DFT results

rev-vdW-DF2 run on subsurface interstitial H under the Mo(110) surface, the most weakly bound atom of an adsorbed layer of 14.3 H atoms/nm² (8 per cell), with the others left on the surface, most stable site 2.15 to 4.3 Å deep finished: h_H above the clean-surface top atomic plane = -3.77 Å, distance from the hydrogen atom to its nearest molybdenum neighbor = 1.84 Å, minimum separation between this H and the remaining H adatoms = 4.97 Å, H Bader charge = -0.48 e